Calculations on In₄GeS₃ (space group Pmmn) with r2SCAN+SOC yield a D(E) averaged from about 0.4 eV below to about 0.4 eV above EF of 0.234 states/eV per atom.
Calculations on the CdPdCa(100) surface (space group Pnma) (10.8 Å slab) with HSE06 yield a D(E) averaged from about 0.2 eV below to about 0.2 eV above EF of 0.421 states/eV per atom.
With PET-MAD-S 1.6 (machine-learned potential), we obtain for the AgAt(110) surface (space group F4̄3m) (14.1 Å slab) a surface energy of -0.1 J/m².
Calculations on Ba4SbS2 (space group Cmcm) with PBEsol yield a D(E) averaged from about 0.4 eV below to about 0.4 eV above EF of 0.575 states/eV per atom, a G_Hill of 15.59 GPa, a VRH Young's modulus of 40.34 GPa, an isotropic Poisson ratio (VRH) of 0.293, a vL (polycrystal) of 3.352 km/s and a polycrystalline shear wave velocity of 1.812 km/s.
With SevenNet-l3i5 (machine-learned potential), we obtain for Ir₂NiSi₂ (space group C2/m) a volume of 14 Å3/atom.
Calculations on a neutral missing O atom (V_O) in CoLaPoO₆ (space group P312) (27 atoms per supercell, pure elements as reference) with HSE06 (remark: doubtful: it includes the strain energy of another functional's geometry) yield a ΔEf of 1.9 eV.
With r2SCAN, we obtain for the (010) surface of YIrGe (space group Pnma) (6.4 Å film) a mean NN distance of 2.615 Å, a height difference between the highest and lowest nuclei in the film of 4.447 Å and a minimum nearest-neighbour distance of 2.489 Å.
Calculations on a slab cut parallel to the (010) plane of Mo₃Ti (approximately 9 Å thick, {110} in cubic notation, with niobium replacing the outermost titanium) with r2SCAN yield a D(E) averaged from about 0.2 eV below to about 0.2 eV above EF of 0.760 states/eV per atom.
With PBEsol, we obtain for a P-for-S substitution (P_S) (5-fold site) in In₃S₄ (space group P1̄) (sublattice concentration 1/20) a ΔE_sub of 0.8 eV.
Calculations on Na4La2TcReN8 (space group C2) with PBEsol yield a median optical transition energy of 4.462 eV.
Calculations on GaFeMn (space group I4mm) with AM05 yield a D(E) averaged from about 0.4 eV below to about 0.4 eV above EF of 0.907 states/eV per atom, a spin polarization near the Fermi level of 9.01 % and a largest on-site spin moment of 0.717 μ_B.
Calculations on CdPbI₄ (space group C2/m) with PET-OMat-S+D3(BJ) (machine-learned potential) yield a min. optical phonon freq. at Γ (imag. as negative) of 31.91 1/cm.
Calculations on the CdGe₂O₅(100) surface (space group P1̄) (9.7 Å slab) with LDA yield a valence band maximum below the vacuum level of 7.1 eV.
With BEEF-vdW, we obtain for a neutral missing S atom (V_S) (site 3 of 4) in MoNbS₂Se₂ (space group Pm) (24 atoms per supercell, pure elements as reference) (remark: doubtful: it includes the strain energy of another functional's geometry) a ΔEf of 3.2 eV.
Calculations on the PtRu(112̄0) surface (space group R3̄m) (8.1 Å slab) with LDA yield a D(E) averaged from about 0.2 eV below to about 0.2 eV above EF of 1.607 states/eV per atom.
Calculations on Cd3Zn4O7 (space group Cm) with r2SCAN yield a lattice parameter a of 14.63 Å, a b-axis lattice constant of 3.345 Å and a unit-cell parameter c of 8.282 Å.
Calculations on Ni4CuRhAl8 (space group Cmmm) with PBEsol yield a volume of 14 Å3/atom.
With BEEF-vdW, we obtain for the Cu₇Ag₃(110) surface (space group P4mm) (7.7 Å slab) (remark: doubtful: it includes the strain energy of another functional's geometry) a surface energy of 1.1 J/m².
Calculations on Cu₂Y₂Mg₃ (space group Cmmm) with r2SCAN yield a volume of 22 Å3/atom.
Calculations on AlTaZrC (space group Imm2) with r2SCAN+D3(BJ)-ATM+SOC yield a D(E) averaged from about 0.4 eV below to about 0.4 eV above EF of 0.317 states/eV per atom.
Calculations on a neutral missing C atom (Va_C) (site 4 of 6) in ordered Ta₁.₅Nb₀.₅VC₃ (space group P3m1) (48 atoms per supercell, pure elements as reference) with MS-PBEl (remark: doubtful: it includes the strain energy of another functional's geometry) yield a ΔEf of 0.1 eV.
With PET-OMAD-S+D3(BJ) (machine-learned potential), we obtain for Mg₅SrTe₂Se₄ (space group C2) a G_Hill of 35.97 GPa, a VRH Young's modulus of 89.49 GPa, an ω_max(Γ) of the simulation cell of 301.0 1/cm, a mixing energy relative to SrMg₅Te₆ and SrMg₅Se₆ in the C2/m structure of 19.43 meV per atom, an isotropic Poisson ratio (VRH) of 0.244 and a vL (polycrystal) of 4.713 km/s.
Calculations on the Zr₂HfC₃(110) surface (space group I4/mmm) (9.3 Å slab) with r2SCAN yield a work function Φ of 3.9 eV.
Calculations on the (11-20) surface of Ba2AuCu (space group R3m) (9.1 Å film) with r2SCAN yield a calculated energy band gap of 0.0 eV.